{"formula": "P impurity at the fcc Ir Σ9 (221)[1-10] symmetric tilt GB", "case": "interstitially segregated, 2.25 solute atoms per square nanometre", "xc": "r²SCAN", "smallest distance between an phosphorus atom and any iridium atom [Å]": 2.22, "Bader charge of the P solute [e]": 0.30, "additional expansion perpendicular to the boundary plane vs. the clean boundary [Å]": 0.21}
{"formula": "IrAl", "sg": "Pm-3m", "case": "P bound to the Al vacancy, P adjacent to 8 Ir and 6 Al", "xc": "r²SCAN", "remark": "the real crystal is probably full of vacancies, unlike this ideal one", "closest P-Ir contact [Å]": 2.57, "closest P-Al contact [Å]": 3.03, "P offset from the closest perfect-lattice Al position (a vacancy) [Å]": 0.00}